Formula, Space group, Theory, Formation enthalpy [eV/atom]
BaScGe, P4/nmm, r2SCAN, -0.71
CeNiPuO6, P-31c, r²SCAN+U, -2.58
Nd2RhSi3, P6/mmm, r2SCAN, -0.98
Zr2TaIr3, Immm, r2SCAN, -0.88
Cs6K3GaSb4, P63/mmc, r²SCAN+rVV10, -0.63
C19H17NO3, P-1, r²SCAN+rVV10, -0.18
AgNi2CoF8, Cmmm, r²SCAN+U, -2.05
Co3Ni12Al, P4/mmm, r2SCAN, -0.09
Rb3Sb2I6Cl3, P-3m1, r²SCAN+rVV10, -1.17
CaPt3Al2, P6/mmm, r2SCAN, -1.12
Ba3FeGe5O14, C2, r²SCAN+U, -2.33
CePu2Br6, C2/m, r²SCAN+rVV10, -1.82
LiCo5Se8, F-43m, r2SCAN, -0.44
Ti3NbO8, Cmc21, r²SCAN+U, -3.10
Y2NiC4, Ibam, r2SCAN, -0.37
NaBiGe2Cl8, P-1, r²SCAN+rVV10, -1.22